Simulation summary

1. film of cubic Al(110) on orthorhombic RuB2(110): r2SCAN+rVV10 work of separation W_sep 2.72 J/m2, shortest film–substrate distance 2.32 Å, CPD -1.30 eV